First-principles data

When ordered GaTe<sub>0.5</sub>S<sub>0.5</sub> [P3m1] (P3m1 order with 17% unlike pairs) is calculated with r2SCAN+D3(BJ), the formation enthalpy is -0.5 eV/atom.
When Ga<sub>4</sub>B<sub>2</sub>N<sub>4</sub>AsP [Cm] is calculated with mBEEF (remark: doubtful: it includes the strain energy of another functional's geometry), the formation enthalpy is -0.4 eV/atom.
We ran PBEsol on Li<sub>2</sub>CdPbO<sub>4</sub> [Imma] (Imma order with 46% unlike pairs) and found that its formation enthalpy is -1.4 eV/atom.
When ordered LaAs<sub>0.125</sub>P<sub>0.375</sub>Sb<sub>0.5</sub> [I4/mmm] is calculated with r²SCAN, the formation enthalpy is -1.6 eV/atom.